Calculated properties

Ti vacancy in a stack of monoclinic HfO2(001) between Ti3AlC(001) electrodes, 4.1 Å inside the electrode from interface 1, at a site bonded to 4 Al + 2 C, 7.5×10¹³ per cm² by HSE (remark: one site in one model; run without spin; a hybrid's energy for a metal is a doubtful reference; not checked against measurements) -> formation energy at the electrode's Fermi level (against hcp Ti) 3.37 eV